Within ωB97M-V//ωB97X-D3(BJ), the dissociation of gaseous NbO(NH2)⁺ into Nb(NH2) and O⁺ (remark: not checked against measurements) is found to have a 0 K dissociation energy of 14.16 eV. the dissociation of gas-phase GeOF⁺ into GeO⁺ and F was studied in ωB97M-V//ωB97X-D3(BJ) (remark: not checked against measurements), where its 0 K dissociation energy equals 2.93 eV. Within ωB97M-V//ωB97X-D3(BJ), the gas-phase dissociation AlMe2(SH)⁻ → AlMe2⁻ + SH (remark: not checked against measurements) is found to have a 0 K dissociation energy of 3.42 eV. the gas-phase dissociation NbCl5⁺ → NbCl4 + Cl⁺ was studied in ωB97M-V//ωB97X-D3(BJ) (remark: not checked against measurements), where its 0 K dissociation energy equals 5.52 eV.